First-principles data

crystal, symmetry, case, functional, remark, ΔE_sub [eV]
1T-SnSSe, -, "As-for-S substitution (AsS), 1 in 9", MACE-MPA-0+D3(BJ) (machine-learned potential), -, 1.47
RbLiS, "P4/nmm, #129", "Cl-for-S substitution (ClS), 1 in 8", PET-OMat-S (machine-learned potential), -, -0.51
Hf₂TiCN₂, "P3m1, #156", "B-for-C substitution (BC), 1 in 4", PET-OMat-S (machine-learned potential), -, 0.84
LuSi₂NbO₈, "I-4m2, #119", "Ga-for-Si substitution (GaSi) (site 1 of 2), 1 in 6", PBE, doubtful: it includes the strain energy of another functional's geometry, 5.82